First-principles data

At the WC level, Ca$_2$BiTaO$_6$ (calcium bismuth tantalum oxide) (C2/m) shows a theoretical minimum direct band gap of 2.489 eV.
At the r²SCAN+SOC level, Sc$_2$TaC$_2$ (scandium tantalum carbide) (C2/c) (-3% (001) biaxial strain) shows a mean density of states in a window of roughly ±0.2 eV centred on E$_F$ of 0.328 states/eV per atom, an elastic strain energy of 29.45 meV per atom and an average in-plane normal stress (+ tensile, − compressive) of -11.41 GPa.